Within HISS, Au₃ZnAl₂ (space group P4/mmm, tetragonal) is found to have a V/N of 15.9 Å³/atom.
Within r2SCAN+SOC, NiAlGe (space group F4̄3m, cubic) (+2.4% uniaxial strain along [110]) is found to have a density of states within about 0.2 eV of the Fermi energy of 0.331 states/eV per atom, an average electron speed at the Fermi level of 8.993 10⁵ m/s, an energy relative to the unstrained structure of 4.212 meV per atom and a uniaxial normal stress (compression negative) of 4.067 GPa.